formula & space group & system & method & remark & smallest-magnitude principal value of the ²⁹Si hyperfine tensor [MHz] & ²⁹Si principal hyperfine coupling constant (intermediate in magnitude) [MHz] & ²⁹Si A-tensor eigenvalue of greatest magnitude [MHz] \\
\hline
4H-SiC & P63mc & complex formed by sulfur replacing carbon and a nitrogen interstitial, 4H polytype, charge 0, spin 1/2, on the hexagonal site of C, about C1 symmetry, nucleus: Si with 3 C at 1.84 to 1.88 Å, 1 S at 2.14 Å and 1 Si at 2.63 Å, with the most spin & hybrid DFT (HSE06) & this charge is never the stable one; the isotropic part lacks core polarization & -79.7 & -79.9 & -168 \\
Si & - & complex formed by bismuth on a lattice site and selenium on a lattice site, charge 0, spin 1/2, about C3v symmetry, nucleus: Si with 4 Si at 2.36 to 2.37 Å, 5.81 Å from the atom with the most spin, mean of 6 alike & hybrid DFT (HSE06) & probably depends on the cell's size; the isotropic part lacks core polarization & -19.8 & -19.9 & -21.2 \\